formula  case  theory  remark  result
otherwise clean Si(001)-(2×1) surface  reaction SiHCl2* → SiCl2* + H* (decomposition of an adsorbed fragment; the group's H moves to a surface Si atom that is three or more bonds from its site, and its Si atom bonds to a surface Si atom that is two bonds from its site) at the two atoms of one dimer (Si-SiHCl2 and Si-H), A = 2.36 nm² per surface cell  transition-state theory on RPBE//r2SCAN+rVV10  r2SCAN+rVV10 missed its lab check on barriers; a lower path may exist  log10 of the rate constant of crossing the barrier in s⁻¹ (from the start of the path, 400 °C) 1.4; log10 of the rate constant of crossing the barrier in s⁻¹ (from the start of the path, 600 °C) 3.9; log10 of the rate constant of crossing the barrier in s⁻¹ (from the start of the path, 800 °C) 5.4; log10 of the rate constant of crossing the barrier in s⁻¹ (from the start of the path, 1000 °C) 6.5
methyl-capped low-cristobalite SiO2(101) with 2.4 trimethylsiloxyl groups and 2.4 OH per nm²  etch step (*O)Si(CH3)3 + HCl(g) + H2O(g) → (*O)SiCl(CH3)2 + CH4(g) + H2O(g) (HCl replacing CH3, with H2O as the proton's relay), surface area of 1.63 nm² per cell  transition-state theory on rev-vdW-DF2//r2SCAN+rVV10  r2SCAN+rVV10 missed its lab check on barriers; a higher saddle may lie on the way  log10 of the rate constant of crossing the barrier in s⁻¹ (from the adsorbed state, 25 °C) -26.0; log10 of the rate constant of crossing the barrier in s⁻¹ (from the adsorbed state, 250 °C) -9.4; log10 of the rate constant of crossing the barrier in s⁻¹ (from the adsorbed state, 600 °C) -0.6
clean Si(001)-(2×1)  reaction SiHCl3(g) → SiCl3* + H* (dissociative adsorption; SiCl3 goes to the Ge atom and H to the Si atom) at neighbouring atoms of two dimers in one row (bare Si and bare Ge), A = 2.36 nm² per surface cell  transition-state theory on r2SCAN+rVV10  this method missed its lab check on barriers; the path was followed in a higher electronic state  log10 of the rate constant of crossing the barrier in s⁻¹ (from the adsorbed state, 800 °C) 10.2; log10 of the rate constant of crossing the barrier in s⁻¹ (from the adsorbed state, 1000 °C) 10.5